Calculated properties

| Formula | Case | Functional | Remark | Reaction energy to the adsorbed products, relative to the separated reactants [eV] |
|---|---|---|---|---|
| amorphous HfO2 with 6.7 OH per nm² | reaction [C2H3O2]* + HfCpCl3 → Cl* + [C2H3O2]Hf(C5H5)Cl2* (HfCpCl3 = trichloro(cyclopentadienyl)hafnium) at a full inhibitor layer of acetic acid (bound by AcOH + OH* → C2H3O2* + H2O; 6.7 per nm²), less one molecule per cell,, 1.19 nm² cell | ωB97M-V//r2SCAN+rVV10 | not checked against measurements; one patch of a glass that a learned potential made; other bonds change too | -0.47 |